DFT results

Compound, Space group, Case, Functional, Remark, Result
In7Pb5, Pmm2, +0.75% biaxial strain in the (001) plane, DFT (r2SCAN), doubtful, E_strain 0.472 meV atom⁻¹
La5AgS8, I-4, +0.8% biaxial strain in the (100) plane, vdW-DF-C09, -, computed band gap 1.47 eV
Ta2Ti3Si4, P2_1/c, -, revTPSS, -, computed band gap 0.00 eV
YPt2B2C (yttrium platinum borocarbide), I4/mmm, +2% uniaxial strain along [001], hybrid DFT (HSE06), -, density of states N(E) averaged over approximately E_F ± 0.2 eV 0.302 states/eV per atom; E_strain 5.599 meV atom⁻¹; longitudinal stress in uniaxial tension (+) or compression (−) 6.817 GPa